Calculated properties

[PBEsol on HSE06 geometries] wurtzite aluminum nitride, iridium substitutional on aluminum, charge +1, spin 1/2, about C1 symmetry, nucleus: Al with 4 N at 1.88 to 1.89 Å, 3.23 Å from the atom with the most spin (remark: the isotropic part lacks core polarization): isotropic ²⁷Al hyperfine coupling a = 26.5 MHz, axial ²⁷Al hyperfine coupling b (A∥ = a + 2b) = 2.24 MHz
[PBEsol on HSE06 geometries] α-alumina, interstitial oxygen next to a chlorine substitutional on oxygen, charge 0, spin 1/2, about C1 symmetry, nucleus: Al with 4 O at 1.77 to 1.85 Å and 1 Cl at 2.28 Å, 2.93 Å from the atom with the most spin (remark: this charge is never the stable one; the isotropic part lacks core polarization): isotropic ²⁷Al hyperfine coupling a = -14.4 MHz, axial ²⁷Al hyperfine coupling b (A∥ = a + 2b) = 0.93 MHz